Calculated properties

WYC2 [Pnma, no. 62], r2SCAN structure, axes b < a < c by r²SCAN+SOC -> average Fermi velocity 4.27 ×10⁵ m/s
Al2PtLi [Fm-3m, no. 225], r2SCAN structure by DFT (PBEsol) -> average Fermi velocity 10.7 ×10⁵ m/s
Al4NiY [Cmcm, no. 63], r2SCAN structure, axes a < c < b by DFT (PBEsol) -> average Fermi velocity 6.06 ×10⁵ m/s
SrAu3Ge [P4/nmm], r2SCAN structure by LAK -> average Fermi velocity 7.70 ×10⁵ m/s
Ti3AlC2 [P63/mmc], r2SCAN structure by DFT (PBEsol) -> average Fermi velocity 4.23 ×10⁵ m/s
ZnIr2B2 [I4/mmm, no. 139], r2SCAN structure by DFT (PBEsol) -> average Fermi velocity 6.04 ×10⁵ m/s
Mo3Al8 [C2/m, no. 12], r2SCAN structure, axes b < a < c by DFT (PBEsol) (remark: its Fermi surface is small, so slight doping could change this greatly; it has a gap, or nearly one, in some functional, so may be no metal) -> average Fermi velocity 2.25 ×10⁵ m/s
Ru2YGe2 [I4/mmm, no. 139], r2SCAN structure by DFT (r2SCAN) -> average Fermi velocity 5.79 ×10⁵ m/s